Computed values

formula & system & theory & remark & mean energy of the lowest minority-spin Ce f level in the conduction band (above the valence band edge) [eV] & bottom of the lowest minority-spin Ce f level in the conduction band (above the valence band edge) [eV] & top of the lowest minority-spin Ce f level in the conduction band (above the valence band edge) [eV] & filling of the lowest minority-spin Ce f level in the conduction band [%] & share on Ce of the lowest minority-spin Ce f level in the conduction band [%] \\
\hline
α-Ga₂O₃ (R-3c) with 1.56 % of the Ga atoms substituted by Ce, i.e. 6.5×10²⁰ Ce per cm³ & non-SOC calculation, ordered array of neutral impurities, host at its undoped r2SCAN lattice constants & LAK on r2SCAN geometries & not checked against measurements; dopant states pin the Fermi level, so the carrier count is an estimate & 6.45 & 6.26 & 6.60 & 0.0 & 82 \\